{"compound": "Hf4BeB7", "space_group": "P-6m2, no. 187", "system": "spin-orbit: if heavy", "method": "Ziman's formula (on r2SCAN's electron-phonon coupling, with PBEsol's spin-orbit correction)", "phonon-limited temperature coefficient of resistivity α (300 K) [% per K]": 0.485}
{"compound": "Cr3Re2C4", "space_group": "R3m, no. 160", "system": "spin-orbit: if heavy", "method": "Ziman's formula (on r2SCAN's electron-phonon coupling, with PBEsol's spin-orbit correction)", "phonon-limited temperature coefficient of resistivity α (300 K) [% per K]": 0.462}